Calculated properties

Crystal	Case	Theory	Result
bixbyite Y₂O₃	complex formed by a Ge-on-Y substitution and interstitial H, charge state 0, at the Y site with 6 O neighbors at 2.28 Å	r²SCAN	Bader charge of one O atom 2.0 Å from the defect center -1.40 e; Bader charge of one O atom 2.3 Å from the defect center -1.42 e; Bader charge of one O atom 2.4 Å from the defect center -1.43 e; Bader charge of one O atom 2.6 Å from the defect center -1.43 e; Bader charge of one O atom 2.7 Å from the defect center -1.42 e; Bader charge of one O atom 2.9 Å from the defect center -1.41 e
A-type La₂O₃	complex formed by a Zr-on-La substitution and a missing O atom, charge +3, on the O site with 4 La at 2.37 to 2.45 Å, atom: O with 1 Zr at 2.17 Å and 4 La at 2.65 to 2.83 Å, 2.2 Å from the defect	r²SCAN	QTAIM atomic charge of O in the ground state -1.41 e; Δq_Bader(O) relative to the pristine bulk 0.03 e